Computed values

w-aluminum nitride, Zr on the Al site (Zr_Al), spin-polarized, total moment 0 μB at charge state +1 and 1 μB at charge state 0 by HSE06 (remark: such values missed their lab check) => emission width at 0 K (hole capture at charge 0) 0.50 eV
[LaF2(H2O)6]⁺ + F⁻ ⇌ [LaF3(H2O)5] + H2O in water by PBE0-D3(BJ)/SMD//B3LYP-D4 with 12 explicit outer waters (remark: the same calculation in ωB97M-V/SMD missed its lab check; the method's mean absolute error on like measurements is 2.2 log units) => log10 of the binding constant at 25 °C 1.6
elementary reaction Ti(CH3CH(CH2)CH3)I3* → TiI3* + CH3CH(CH2)CH3* on the Al termination of Al3Ti(110) by RPBE//rev-vdW-DF2 (remark: the program warned about an electronic state) => activation barrier from the adsorbed reactant 0.30 eV
CuAl2 (I4/mcm), (001) surface, outer planes as cut: Cu2/Al4/Cu2/Al4 at depths of 0.0/1.2/2.4/3.7 Å, axes: 6.0 × 6.0 × 4.9 Å by r2SCAN+rVV10//rev-vdW-DF2 (remark: not checked against measurements) => work function 4.35 eV
LaNiSn2 (Cmcm), r2SCAN structure, axes a < c < b by r²SCAN => ballistic conductance per area (across the (111) plane) 0.438 ×10¹⁵ S/m²
fluorine-covered α-cristobalite SiO2(101) at 4.9 F atoms/nm², etch step (*O)3SiF + HCl(g) → (*O)2SiClF + *OH (HCl breaking the Si-O back bond), periodic slab with a lateral area of 1.63 nm² by r2SCAN+rVV10 => Si-Cl distance at the transition state (a bond that the reaction forms) 2.38 Å, O-H distance at the transition state (a bond that the reaction forms) 1.08 Å, Cl-H distance at the transition state (a bond that the reaction breaks) 1.72 Å, Si-O distance at the transition state (a bond that the reaction breaks) 1.79 Å
bilayer-stepped 4H-SiC(0001), otherwise H-saturated, reaction C3H8(g) → CH(CH3)2* + H* (dissociative adsorption; CH(CH3)2 goes to the Si atom and H to the C atom) at an atom of a step's edge and a top atom bonded to it (bare C and bare Si), 2.62 nm² slab cell by HSE06-D3(BJ)//r2SCAN+rVV10 (remark: not checked against measurements) => adsorption energy before reaction (negative if bound) -0.48 eV, reaction energy (from the separated reactants to the product) -2.83 eV
gaseous IrCp(CO)(CNMe), name: carbonyl(cyclopentadienyl)(methyl isocyanide)iridium by ωB97M-V without VV10//ωB97X-D3(BJ) => dipole moment 3.90 D
amorphous Si3N4 with 4.3×10¹⁴ cm⁻² NH2 and 4.3×10¹⁴ cm⁻² NH, HfCl4 adsorbed on a full inhibitor layer of acetic acid (bound by AcOH + NH2* → C2H3O2* + NH3; 4.3 per nm²), 1.16 nm² supercell, gas pressure 10 Pa by transition-state theory on ωB97M-V//r2SCAN+rVV10 (remark: not checked against measurements; one patch of a glass that a learned potential made; the slab has a lower form; with estimated vibrations) => log10 of the equilibrium fractional coverage by the intact molecule, ignoring reactions (250 °C) 0.0
first intermediate in the aqueous cleavage of the Si-N bond of Si(NHSiH3)F2-NHSiH3 (a cluster model of silicon nitride) by acid hydrolysis with H3O⁺, 3 further explicit waters, etchant at 1 mol/L, associative path; at this point: adduct by ωB97M-V/SMD//B3LYP-D4 => Si-N Wiberg bond order (bond to the leaving group) 0.52, intrinsic atomic orbital charge on the central Si 1.91 e, intrinsic atomic orbital charge on the leaving N -0.95 e, Si-O Wiberg bond order (new bond) 0.59
(10-10) surface of GaN with one OH bonded to each outermost gallium atom and one H to each outermost nitrogen atom, etch step *Ga + *OH + HI(g) → *Ga-I + H2O(g) (HI turning OH into H2O), periodic slab with a lateral area of 0.99 nm² by r2SCAN+rVV10 (remark: not checked against measurements; a higher saddle may lie on the way; no saddle was found) => activation barrier (from the start of the path) 0.43 eV, overall barrier (largest rise from any state to a later one, desorption included) 0.43 eV
h-BN-like AlN with 33.3% Gd substitution on the cation sublattice, layers constrained to be planar, film constrained in plane to the (0001) net of the wurtzite phase, equibiaxial strain 0%, alloy modeled by one Al32Gd16N48 SQS by r2SCAN+rVV10 (remark: not checked against measurements) => lattice constant a 3.350 Å, lattice constant c 5.095 Å
N2 adsorbed on bare Cu2O(111), coverage 0.81 per nm², intact by r2SCAN+rVV10 (remark: distant slab atoms move, so it may depend on the cell's size; the surface is metastable, as it has a lower form) => shortest bond from adsorbate N to surface Cu 1.81 Å, largest change in N-N bond length on adsorption 0.010 Å
a-InZnO (In:Zn = 1:3), Zn atom (bonded to 4 O; 2.85 Å from the defect) at an O vacancy holding two H (charge 0; as two H on metals; the missing O was bonded to 3 In and 1 Zn; nearest metals In at 2.1 Å, Zn at 2.1 Å, In at 2.2 Å, In at 2.6 Å and Zn at 2.9 Å) by r²SCAN (remark: such values missed their lab check; a learned potential made the glass; the sign means little, as η is near 1) => quadrupole coupling C_Q of ⁶⁷Zn -19.8 MHz, field-gradient asymmetry η 0.94
gaseous IrF6, name: iridium hexafluoride by ωB97M-V//ωB97X-D3(BJ) (remark: not checked against measurements; far from the other functionals) => adiabatic ionization energy 13.52 eV
gas-phase reaction Ga(NEtMe)3 → Ga(NEtMe)2 + NEtMe by CCSD(T)//PBE0-D3(BJ) (remark: not checked against measurements) => bond dissociation enthalpy at 298 K 317.5 kJ/mol
monoclinic HfO2(010) between Mo(110) electrodes, Mo atom (bonded to 1 O at 2.32 Å, 8 Mo at 2.57 to 3.19 Å and 1 Hf at 3.46 Å; in the electrode's outer plane) in a stack by r2SCAN ΔSCF (remark: atoms' shifts narrowly missed their lab check; one small model of the interface) => core-level Mo 3d5/2 binding energy (from the Fermi level, calibrated to one measured line) 227.99 eV, core-level Mo 3d binding-energy shift (relative to the mean line inside the electrode) -0.15 eV
Si-terminated tetragonal WSi2(112) with an adlayer of N atoms, simulation cell of 1.24 nm² in the surface plane by optB88-vdW//rev-vdW-DF2 (remark: not checked against measurements) => mean formation energy per adsorbate (0.8 per nm², against N2(g)) -1.01 eV, mean formation energy per adsorbate (2.4 per nm², against N2(g)) -1.10 eV
pristine aluminum (111) substrate, surface Al atom (bonded to 6 Al, and to F of the adsorbate; 0.4 Å above the adsorbate-free surface's top heavy atom; one of 2 alike) beside the adsorbed product of the step MoF6 → MoF5* + F*, adsorbate coverage of 0.91 per nm² by RPBE ΔSCF on r2SCAN+rVV10 geometries (remark: its lab check passed, but had no case like this; the product may have lower forms) => core-level Al 2p3/2 binding energy (from the Fermi level, calibrated to one measured line) 73.29 eV, core-level Al 2p3/2 binding-energy shift (relative to the substrate's own line) 0.64 eV
Ru(Me-amd)2(CO)2 adsorbed on Ru(10-15), Me-amd: N,N'-dimethylacetamidinate by detailed balance with unit sticking on RPBE//rev-vdW-DF2 (remark: the same calculation in rev-vdW-DF2 missed its lab check on binding energies; some starts fell apart, so it may be short-lived) => log10 of the desorption rate constant in s⁻¹ (200 °C) 5.2, log10 of the desorption rate constant in s⁻¹ (300 °C) 8.7, log10 of the desorption rate constant in s⁻¹ (400 °C) 11.1
HfZrO4 (Pc), Mg on Hf's site next to N on O's site, polar orthorhombic phase, Hf and Zr in alternate (001) planes, charge -1, on the O site with 2 Hf at 2.04 to 2.14 Å and 1 Zr at 2.17 Å, atom: O with 1 N at 1.52 Å, 1 Mg at 1.97 Å and 1 Zr at 2.12 Å, 1.5 Å from the defect by HSE06 ΔSCF on r2SCAN geometries (remark: such values missed their lab check) => core-level O 1s binding-energy shift (relative to the same site in the perfect crystal) 1.08 eV, core-level O 1s binding-energy shift (relative to the mean over O's sites in the perfect crystal) 0.84 eV
monoclinic (P21/c) HfO2 with Ce on 12.5% of the cation sites, with the dopants filling adjacent cation planes in turn, normal to the polar phase's c axis, stress-free, Hf28Ce4O64 cell by HSE06 => mean static permittivity (at fixed strain) 18.8, lowest principal static permittivity (at fixed strain) 16.1, middle principal static permittivity (at fixed strain) 19.2, highest principal static permittivity (at fixed strain) 21.0
Pt (platinum) (Fm-3m), under (111)[-1-12] shear, all other stress components relaxed by r²SCAN (remark: a lower, probably false magnetic state was set aside) => distance between the Pt-Pt neighbours that the load stretches most (at 0% shear strain) 2.786 Å, distance between the Pt-Pt neighbours that the load stretches most (at 1.4% shear strain) 2.796 Å, distance between the Pt-Pt neighbours that the load stretches most (at 3.5% shear strain) 2.816 Å
the reaction NH3* → NH2* + H* on Si-terminated TaSi2(10-12) by optB88-vdW//rev-vdW-DF2 (remark: the same calculation in rev-vdW-DF2 missed its lab check) => activation barrier from the adsorbed reactant 1.07 eV, energy of the transition state relative to the gas-phase reactant 0.20 eV